formula  symmetry  case  measured  functional  result
BiIn2CoLa  P4/mmm  -  -  vdW-DF  elastic stiffness c33 75.24 GPa; elastic stiffness c44 15.73 GPa; isotropic Poisson ratio (VRH) 0.346; polycrystalline P-wave velocity 3.122 km/s; transverse elastic wave velocity in the polycrystal 1.516 km/s; θ_D^el 166.8 K
NbMo2  P-3m1  -  -  GGA-PBEsol  elastic stiffness c33 346.4 GPa; elastic stiffness c44 124.4 GPa; maximum zone-centre vibrational frequency of the computational cell 238.6 cm^-1; isotropic Poisson ratio (VRH) 0.318; polycrystalline P-wave velocity 6.238 km/s; transverse elastic wave velocity in the polycrystal 3.223 km/s
Ru3WTi2Ta2  P4/mmm  (4+4) SL  -  GGA-PBEsol  elastic stiffness c33 399.7 GPa; elastic stiffness c44 75.34 GPa; isotropic Poisson ratio (VRH) 0.350; polycrystalline P-wave velocity 5.200 km/s; transverse elastic wave velocity in the polycrystal 2.496 km/s; θ_D^el 337.6 K
Sc4SbAsS2  R-3m  (1+1) SL  -  GGA-PBEsol  elastic stiffness c33 150.3 GPa; elastic stiffness c44 77.94 GPa; isotropic Poisson ratio (VRH) 0.245; polycrystalline P-wave velocity 5.990 km/s; transverse elastic wave velocity in the polycrystal 3.480 km/s; θ_D^el 427.7 K
LaCa2GeN  P4/mmm  -  -  GGA-PBEsol  elastic stiffness c33 160.8 GPa; elastic stiffness c44 48.91 GPa; isotropic Poisson ratio (VRH) 0.192; polycrystalline P-wave velocity 5.606 km/s; transverse elastic wave velocity in the polycrystal 3.461 km/s; θ_D^el 402.6 K
W3Mo3Nb2Ta4  R-3m  (1+1) SL  -  GGA-PBEsol  elastic stiffness c33 348.5 GPa; elastic stiffness c44 75.83 GPa; isotropic Poisson ratio (VRH) 0.346; polycrystalline P-wave velocity 5.005 km/s; transverse elastic wave velocity in the polycrystal 2.428 km/s; θ_D^el 314.9 K
Cu3Cs2RbP2  R-3m  -  -  GGA-PBEsol  elastic stiffness c33 48.97 GPa; elastic stiffness c44 7.71 GPa; maximum zone-centre vibrational frequency of the computational cell 361.2 cm^-1; isotropic Poisson ratio (VRH) 0.382; polycrystalline P-wave velocity 2.650 km/s; transverse elastic wave velocity in the polycrystal 1.160 km/s
gamma-titanium aluminide  -  -  TiAl (γ, P4/mmm): Poisson's ratio 0.238  BLYP  elastic stiffness c33 154.8 GPa; elastic stiffness c44 92.33 GPa; isotropic Poisson ratio (VRH) 0.257; polycrystalline P-wave velocity 7.004 km/s; transverse elastic wave velocity in the polycrystal 4.003 km/s; θ_D^el 518.1 K
AgRuMg2  P4/mmm  -  -  HSE06 hybrid DFT  elastic stiffness c33 147.1 GPa; elastic stiffness c44 70.57 GPa; maximum zone-centre vibrational frequency of the computational cell 313.5 cm^-1; isotropic Poisson ratio (VRH) 0.265; polycrystalline P-wave velocity 5.139 km/s; transverse elastic wave velocity in the polycrystal 2.906 km/s
Ru3WTa4  P4/mmm  -  -  GGA-PBEsol  elastic stiffness c33 412.2 GPa; elastic stiffness c44 93.94 GPa; maximum zone-centre vibrational frequency of the computational cell 203.3 cm^-1; isotropic Poisson ratio (VRH) 0.383
3R-niobium diselenide  -  -  -  rVV10  elastic stiffness c33 53.50 GPa; elastic stiffness c44 9.68 GPa; isotropic Poisson ratio (VRH) 0.284
hcp silver  P6_3/mmc  -  Ag (3-layer polytype, Fm-3m): Debye temperature 215 K (calorimetric, Debye curve fitted where Cm = half of 3R); Ag (Fm-3m): Poisson's ratio 0.367 (isotropic), longitudinal speed of sound 3.6 km/s (approximate), transverse speed of sound 1610 m/s (298 K)  r2SCAN meta-GGA  elastic stiffness c33 169.3 GPa; elastic stiffness c44 26.94 GPa; isotropic Poisson ratio (VRH) 0.366; polycrystalline P-wave velocity 3.715 km/s; transverse elastic wave velocity in the polycrystal 1.710 km/s; θ_D^el 221.5 K
RhNaSe2  R-3m  -  -  GGA-PBEsol  elastic stiffness c33 61.55 GPa; elastic stiffness c44 22.27 GPa; isotropic Poisson ratio (VRH) 0.292; polycrystalline P-wave velocity 4.019 km/s; transverse elastic wave velocity in the polycrystal 2.180 km/s; θ_D^el 266.4 K
Mg2RbCsSb2  P4mm  -  -  r2SCAN meta-GGA  elastic stiffness c33 25.70 GPa; elastic stiffness c44 7.32 GPa; isotropic Poisson ratio (VRH) 0.246; polycrystalline P-wave velocity 3.022 km/s; transverse elastic wave velocity in the polycrystal 1.754 km/s; θ_D^el 176.1 K
AgRh2  P-3m1  -  -  HSE06 hybrid DFT  elastic stiffness c33 299.4 GPa; elastic stiffness c44 54.78 GPa; isotropic Poisson ratio (VRH) 0.309; polycrystalline P-wave velocity 4.991 km/s; transverse elastic wave velocity in the polycrystal 2.623 km/s; θ_D^el 356.0 K
AlB2-type NbB2  P6/mmm  -  Debye temperature 606 K (calorimetric, low-temperature heat capacity)  r2SCAN meta-GGA  elastic stiffness c33 443.8 GPa; elastic stiffness c44 224.6 GPa; isotropic Poisson ratio (VRH) 0.212; polycrystalline P-wave velocity 9.175 km/s; transverse elastic wave velocity in the polycrystal 5.548 km/s; θ_D^el 870.3 K
B4 magnesium sulfide  -  -  -  WC  elastic stiffness c33 68.92 GPa; elastic stiffness c44 17.74 GPa; isotropic Poisson ratio (VRH) 0.363; polycrystalline P-wave velocity 6.200 km/s; transverse elastic wave velocity in the polycrystal 2.876 km/s; θ_D^el 338.3 K
PbBa8GeP2  P4/mmm  (1+1) SL  -  GGA-PBEsol  elastic stiffness c33 53.57 GPa; elastic stiffness c44 5.40 GPa; isotropic Poisson ratio (VRH) 0.332; polycrystalline P-wave velocity 2.788 km/s; transverse elastic wave velocity in the polycrystal 1.397 km/s; θ_D^el 136.6 K
Rb2SrCaP2  P-4m2  -  -  GGA-PBEsol  elastic stiffness c33 38.51 GPa; elastic stiffness c44 5.03 GPa; maximum zone-centre vibrational frequency of the computational cell 231.1 cm^-1; isotropic Poisson ratio (VRH) 0.310; polycrystalline P-wave velocity 3.500 km/s; transverse elastic wave velocity in the polycrystal 1.837 km/s
Sn2CaS3  P-3m1  -  -  GGA-PBEsol  elastic stiffness c33 94.12 GPa; elastic stiffness c44 49.74 GPa; maximum zone-centre vibrational frequency of the computational cell 254.7 cm^-1; isotropic Poisson ratio (VRH) 0.269; polycrystalline P-wave velocity 4.930 km/s; transverse elastic wave velocity in the polycrystal 2.773 km/s
Ni2TeS6  P-31m  -  -  GGA-PBEsol  elastic stiffness c33 49.42 GPa; elastic stiffness c44 25.57 GPa; maximum zone-centre vibrational frequency of the computational cell 307.2 cm^-1; isotropic Poisson ratio (VRH) 0.304; polycrystalline P-wave velocity 4.546 km/s; transverse elastic wave velocity in the polycrystal 2.411 km/s
SrGeN  P4/nmm  -  -  HSE06 hybrid DFT  elastic stiffness c33 243.4 GPa; elastic stiffness c44 19.26 GPa; maximum zone-centre vibrational frequency of the computational cell 752.5 cm^-1; isotropic Poisson ratio (VRH) 0.305; polycrystalline P-wave velocity 4.624 km/s; transverse elastic wave velocity in the polycrystal 2.448 km/s
LaAuIn3  I4mm  -  -  GGA-PBEsol  elastic stiffness c33 103.5 GPa; elastic stiffness c44 33.25 GPa; isotropic Poisson ratio (VRH) 0.339; polycrystalline P-wave velocity 3.458 km/s; transverse elastic wave velocity in the polycrystal 1.705 km/s; θ_D^el 195.6 K
Ga2CoMgBa  P4/mmm  -  -  GGA-PBEsol  elastic stiffness c33 148.3 GPa; elastic stiffness c44 28.76 GPa; isotropic Poisson ratio (VRH) 0.220; polycrystalline P-wave velocity 4.667 km/s; transverse elastic wave velocity in the polycrystal 2.795 km/s; θ_D^el 333.4 K